Q: What does r2SCAN+rVV10 give for Tl2ZrSe3 (P21/m)?
A: The m_e* (DOS) is 2.4 mₑ, the conduction band effective density of states N_c at 300 K is 9.4e+19 cm⁻³, the energy separation to the next conduction band is 0.16 eV, the m_h is 0.33 mₑ, the density of states effective mass of holes is 0.46 mₑ and the effective density of states in the valence band at 300 K is 7.8e+18 cm⁻³.

Task: estimate the r2SCAN result for SmCuS2 (P21/c).
Answer: m_e* (DOS) 0.50 mₑ, conduction band effective density of states N_c at 300 K 9e+18 cm⁻³, energy separation to the next conduction band 0.88 eV, m_h 0.74 mₑ, density of states effective mass of holes 0.96 mₑ and effective density of states in the valence band at 300 K 2.4e+19 cm⁻³